Calculated properties

ωB97M-V/SMD//B3LYP-D4 gives the OH⁻-mediated aqueous cleavage, with N(CH3)4⁺, of the Si-Si bond of SiHF-Si on a cage edge, in a ten-atom silicon cluster model capped with H mimicking a (100) face (3 further explicit waters, etchant at 1 mol/L, its parts already together, associative path) (remark: this method missed its lab check; the change with temperature is unreliable; rough, as its top isn't a saddle) a Gibbs energy barrier at 80 °C (largest rise from the reactants or any minimum reached first) of 34.1 kJ/mol and a log10 of the Eyring rate per bond in s⁻¹ (80 °C, 1 mol/L of preassociated etchant) of 7.8. r2SCAN molecular dynamics gives the P knock-on in InP (indium phosphide) [F-43m, #216] (bonded to 4 In, 144-atom cell at 0 K, kicked about 3° off [100], 52° from pointing at a bonded neighbour, on a line that passes 1.9 Å from the In atom 4.5 Å ahead, one trajectory after a recoil of 10.9 eV) a kinetic energy of the struck atom (at 437.37 fs) of 0.45 eV and a kinetic energy of the struck atom (at 651.29 fs) of 0.09 eV. transition-state theory on rev-vdW-DF2//r2SCAN+rVV10 gives the etch step (*Ge)2(*GeH)Ge(SH) + H2O(g) → (*Ge)2Ge(OH)(SH) + *GeH2 (H2O breaking the Ge-Ge dimer bond) on Ge(100)-(2×1) with mixed SH/H termination, one SH and one H on every dimer, all SH on a common side of the row (at a site where one Ge atom starts bonded to S at 2.26, Ge at 2.45, Ge at 2.46, Ge at 2.50 Å, 1.28 nm² cell) (remark: r2SCAN+rVV10 missed its lab check on barriers) a log10 of the rate of crossing the barrier in s⁻¹ (from the gas at 1 Torr, per free site, 25 °C) of -11.8, a log10 of the rate of crossing the barrier in s⁻¹ (from the gas at 1 Torr, per free site, 250 °C) of -5.9, a log10 of the rate of crossing the barrier in s⁻¹ (from the gas at 1 Torr, per free site, 600 °C) of -2.7, a log10 of the rate constant of crossing the barrier in s⁻¹ (from the adsorbed state, 25 °C) of -7.1, a log10 of the rate constant of crossing the barrier in s⁻¹ (from the adsorbed state, 250 °C) of 0.9 and a log10 of the rate constant of crossing the barrier in s⁻¹ (from the adsorbed state, 600 °C) of 5.2. PBEsol on r2SCAN geometries predicts that Ga_i in amorphous Ta50C25N25 (relaxed from the largest voids, mean over sites) (remark: the same calculation in r2SCAN missed its lab check; a learned potential made the glass; the glass settled further at some sites; single hops understate the barrier to diffusion) has a barrier of the easiest single hop of 2.36 eV and a solution energy at the easiest hop's saddle (against bulk Ga) of 2.83 eV.